Mo2PdSi3 (space group Amm2, #38), on the lattice of Mo2GeSi3 | SevenNet-l3i5 (machine-learned potential) | lowest optical-branch frequency at the BZ center (negative for an imaginary mode): 51.99 cm-1